Calculations on gaseous YCp2⁻ (singlet, anion of: bis(cyclopentadienyl)yttrium) with ωB97X-D3(BJ) yield a q_Hirshfeld(Y) of -0.08 e and a net Hirshfeld charge per cyclopentadienyl (Cp) ligand of -0.46 e. Calculations on the gas-phase DEA reaction AuCl(PH3) + e⁻ → Au(PH3)⁻ + Cl with CCSD(T)//ωB97X-D3(BJ) (remark: not checked against measurements) yield a thermochemical threshold at 0 K of 2.81 eV. With B3LYP-D4/C-PCM with 12 explicit outer waters, we obtain for [Fe(C2H3N)(H2O)5]³⁺ dissolved in water (octahedral, sextet, ligand bound by 1 N; ligand, in any protonation state: acetonitrile) (remark: a structure keeps a stray imaginary mode) a mean coordination bond length ⟨Fe–N_lig⟩ of 2.115 Å, a Fe–water bond distance (avg.) of 2.035 Å, a number of hydrogen bonds accepted from the solute by outer-shell water molecules of 10 and a nHB accepted from outer-shell waters of 2. With rev-vdW-DF2 on r2SCAN+rVV10 geometries, we obtain for one CO molecule in densified glassy SiO2 (diffusion bottleneck in a single cell, Si7O7 ring, centred 1.92 Å from the closest atom of the pristine glass, closest O···O contact 2.35 Å) (remark: not checked against measurements; the glass is a bond-switching model) a permeation activation energy EP (maximum along the most favorable pathway through the glass, measured from the free gas) of 2.42 eV and an activation energy for diffusion, from the most stable site to the top of the easiest path through the glass of 2.05 eV.